Formula & Symmetry & System & Method & Remark & Result \\
\hline
Au6In & P4/mmm & Cd substituting for In, 1 in 4 & HSE & doubtful: the k-mesh, or the interpolation on it, may be too coarse & near-Fermi-level density of states (DOS, window half-width ≈ 0.4 eV) 0.259 states/eV per atom \\
zircon-type LuVO4 & I41/amd & Er substituting for Lu, 1 in 6 & HSE & - & computed occupied-unoccupied gap 4.589 eV; M_tot per cell 3 μ_B; largest local magnetic moment (spin contribution) 2.975 μ_B \\
Ruddlesden-Popper TiSr2O4 & I4/mmm, tetragonal & Fe on the Ti site (Fe_Ti), 1/5 substitution & GGA-PBEsol & - & length of lattice vector a 3.853 Å; lattice constant c 12.47 Å; ⟨d⟩ from the doped site to its 6 NNs 1.889 Å; ΔV/V (per-atom volumes) -1.587 % \\
Al3PO7 & R3m & neutral O vacancy (3-fold site), 33-atom cell, from the pure elements & HSE & doubtful: it includes the strain energy of another functional's geometry & defect formation energy 7.2 eV \\
YbBr2 & Pbcn, orthorhombic & (110) slab, t_film = 10.1 Å & HSE & doubtful & computed band-gap energy 3.1 eV \\
ZrSe2I2 & C2/m, monoclinic & free-standing 2D crystal, 4 ML & rVV10 & - & VBM depth below vacuum 5.8 eV \\
Cu4RhMg5 & P4/mmm, tetragonal & Ag on the Mg site (Ag_Mg) (site 2 of 3), 1/20 substitution & N12 & - & near-Fermi-level density of states (DOS, window half-width ≈ 0.4 eV) 0.310 states/eV per atom \\
Ruddlesden-Popper ZrBa2O4 & - & - & HSE & - & computed band-gap energy 4.6 eV \\